Simulation summary

crystal; case; theory; remark; result
clean (111) surface of copper; "C atom (bonded to 3 H and O; one of 2 alike) of intact adsorbed SiMe2(OMe)2, adsorbate coverage of 1.14 per nm²"; PBEsol ΔSCF on r2SCAN+rVV10 geometries; "not checked against measurements; the hole is probably overscreened in this small cell"; core-level C 1s binding-energy shift (relative to C bonded to 3 H and O in gaseous SiMe2(OMe)2, after adding the adsorbate-free surface's work function) -0.64 eV
hydroxylated m-ZrO2(-111) slab with 4.5 bridge-bonded OH per nm² of surface; "C atom (in C11H24HfN3; bonded to H, 2 C and Hf; one of 5 alike) of reacted HfCp(NMe2)3 (turned into C11H24HfN3 (with H from the slab, on O)), adsorbate coverage of 0.75 per nm²"; PBEsol ΔSCF on r2SCAN+rVV10 geometries; "not checked against measurements; other products may be lower"; C 1s CLS (zero at C attached to H, 2 C and Hf in gas-phase Hf(C5H5)(NMe2)3) -0.21 eV
pristine rutile TiO2(110); "C atom (in C3H9Si; bonded to 3 H and Si; C-Si 1.87 Å) of the adsorbed product of the step SiMe3(NMe2) → SiMe3* + NMe2*, adsorbate coverage of 0.87 per nm²"; r2SCAN ΔSCF on r2SCAN+rVV10 geometries; "not checked against measurements; the product may have lower forms"; C 1s core-level shift relative to C bonded to 3 H and one Si in gas-phase SiMe3(NMe2) 0.11 eV
pristine p(2×2)-reconstructed Ge(100) with buckled dimers; C atom (bonded to 3 C) of intact adsorbed Ru(EtCp)2, adsorbate coverage of 0.78 per nm²; PBEsol ΔSCF on r2SCAN+rVV10 geometries; "not checked against measurements; partly dissociated, with a bond stretched by over 18%; less sure, as electrons probably drifted into a level that the hole pulls down"; core-level C 1s binding-energy shift (relative to C bonded to 3 C and Ru in gaseous Ru(EtCp)2) -0.76 eV
α-cristobalite SiO2 (101) with silanol number α_OH = 4.9 nm⁻² (single silanols); "C atom (in C12H34HfN4; bonded to 3 H and N; C-N 1.45 Å) of reacted Hf(NEtMe)4 (turned into C12H34HfN4 (with H2 from the slab, on O)), adsorbate coverage of 0.61 per nm²"; HSE06 ΔSCF on r2SCAN+rVV10 geometries; "not checked against measurements; other products may be lower"; carbon 1s core-electron binding-energy shift relative to C bonded to 3 H and N in gaseous Hf(NEtMe)4, averaged over 4 such atoms 1.33 eV
4H-SiC; S at the C position adjacent to a C vacancy, 4H polytype, charge +2, on the C site with 4 Si at 1.89 Å and the C site with 4 Si at 1.88 to 1.90 Å, atom: C with 4 Si at 1.88 to 1.94 Å, 3.0 Å from the defect; PBEsol ΔSCF on r2SCAN geometries; such values missed their lab check; "C 1s XPS chemical shift vs. the equivalent site in the defect-free crystal 0.91 eV; C 1s core-level binding energy shift relative to the average over C sites in the perfect crystal 0.93 eV"
OH/H-terminated Si(100)-(2×1) (one of each per dimer, all OH on the same side of the dimer row); "C atom (in C4H8O; bonded to 2 H and 2 C; one of 2 alike) of reacted butanal (inserted into a surface Si-Si bond), adsorbate coverage of 0.85 per nm²"; HSE06 ΔSCF on r2SCAN+rVV10 geometries; "not checked against measurements; the surface is metastable, as it has a lower form; other products may be lower"; core-level C 1s binding-energy shift (relative to C bonded to 2 H and 2 C in gaseous butanal, a mean over 2 such atoms) -1.55 eV
clean C54-TiSi2(001); "C atom (in C9H17N2Zr; bonded to H, 2 C and Zr; one of 5 alike) of reacted ZrCp(NMe2)3 (split into C9H17N2Zr (on Si and Ti) and C2H6N (on Ti)), adsorbate coverage of 0.64 per nm²"; r2SCAN ΔSCF on r2SCAN+rVV10 geometries; "not checked against measurements; the thin slab distorts; the surface is metastable, as it has a lower form; other products may be lower; a charge-transfer final state, so the main line may lie higher"; "core-level C 1s binding-energy shift (relative to C bonded to H, 2 C and Zr in gaseous ZrCp(NMe2)3, after adding the adsorbate-free surface's work function) -1.18 eV; final-state (screening) part of the C 1s shift (relative to C bonded to H, 2 C and Zr in gaseous ZrCp(NMe2)3, after adding the adsorbate-free surface's work function) -1.73 eV"